{"formula": "V7O13", "sg": "P1", "xc": "r2SCAN+U", "crystallographic density Dx [g/cm³]": 4.65, "E_hull (compound itself excluded from the hull) [meV atom⁻¹]": 3}
{"formula": "calcium tin fluoride CaSnF6", "sg": "Fm-3m", "xc": "r²SCAN", "crystallographic density Dx [g/cm³]": 3.03, "E_hull (compound itself excluded from the hull) [meV atom⁻¹]": -88, "crystal binding energy relative to isolated atoms [eV atom⁻¹]": 4.65}
{"formula": "NiCaSi2O6", "sg": "C2/c", "xc": "r2SCAN+U", "crystallographic density Dx [g/cm³]": 3.81, "E_hull (compound itself excluded from the hull) [meV atom⁻¹]": -15}
{"formula": "Mn-Ni compound MnNi4", "sg": "I4/m", "xc": "r²SCAN", "crystallographic density Dx [g/cm³]": 8.66, "E_hull (compound itself excluded from the hull) [meV atom⁻¹]": 54, "crystal binding energy relative to isolated atoms [eV atom⁻¹]": 4.48, "density of states at the Fermi level [per eV per atom]": 0.73}
{"formula": "Mg-Pt compound MgPt", "sg": "P2_13", "xc": "r²SCAN", "crystallographic density Dx [g/cm³]": 11.36, "E_hull (compound itself excluded from the hull) [meV atom⁻¹]": 162, "crystal binding energy relative to isolated atoms [eV atom⁻¹]": 4.45, "density of states at the Fermi level [per eV per atom]": 0.38}
{"formula": "strontium aluminum antimonide Sr3AlSb3", "sg": "Cmce", "xc": "r²SCAN", "crystallographic density Dx [g/cm³]": 4.50, "E_hull (compound itself excluded from the hull) [meV atom⁻¹]": -31, "crystal binding energy relative to isolated atoms [eV atom⁻¹]": 3.46, "experiment": "density = 4.68 g/cm³ (orthorhombic, directly measured density)"}
{"formula": "indium gallium oxide In2Ga4O9", "sg": "P-3c1", "xc": "r²SCAN", "crystallographic density Dx [g/cm³]": 6.80, "E_hull (compound itself excluded from the hull) [meV atom⁻¹]": 51, "crystal binding energy relative to isolated atoms [eV atom⁻¹]": 4.74}
{"formula": "Ca3TeO6", "sg": "R-3", "xc": "r²SCAN", "crystallographic density Dx [g/cm³]": 4.06, "E_hull (compound itself excluded from the hull) [meV atom⁻¹]": -75, "crystal binding energy relative to isolated atoms [eV atom⁻¹]": 5.18}